{"compound": "amorphous InGaZnO4", "system": "In atom (neighbours O at 2.10, 2.15, 2.17, 2.25, 2.27 and 2.54 Å; nearest metal Ga at 3.00 Å; 3.88 Å from the defect) at an O vacancy holding one H (charge 0; as H on metal; the missing O was bonded to 1 In, 1 Ga and 1 Zn; nearest metals Ga at 1.8 Å, Zn at 2.1 Å, In at 2.5 Å, Zn at 2.7 Å and Zn at 3.2 Å)", "method": "HSE06 on r²SCAN geometries", "remark": "not checked against measurements; a learned potential made the glass; it may ionize in a larger cell; this method's Ga and In couplings were 30 to 70% too small in two measured radicals; the isotropic part lacks core polarization; this form is never the stable one in HSE06", "isotropic ¹¹⁵In hyperfine coupling [MHz]": 174, "principal ¹¹⁵In hyperfine value (smallest in size) [MHz]": 169, "principal ¹¹⁵In hyperfine value (middle in size) [MHz]": 170, "principal ¹¹⁵In hyperfine value (largest in size) [MHz]": 182}
{"compound": "amorphous oxide with a metal composition of In:Ga:Zn = 3:1:1", "system": "In atom (neighbours O at 2.04, 2.19, 2.20 and 2.26 Å; nearest metal Ga at 3.02 Å; 2.04 Å from the defect) at an O vacancy (charge +1; the missing O was bonded to 2 In and 1 Ga; nearest metals Ga at 1.8 Å, In at 2.0 Å, In at 2.9 Å, In at 3.3 Å and Zn at 3.3 Å)", "method": "r2SCAN", "remark": "not checked against measurements; a learned potential made the glass; this method's Ga and In couplings were 30 to 70% too small in two measured radicals; the isotropic part lacks core polarization; this form is never the stable one in HSE06", "isotropic ¹¹⁵In hyperfine coupling [MHz]": 1990, "principal ¹¹⁵In hyperfine value (smallest in size) [MHz]": 1938, "principal ¹¹⁵In hyperfine value (middle in size) [MHz]": 1942, "principal ¹¹⁵In hyperfine value (largest in size) [MHz]": 2090}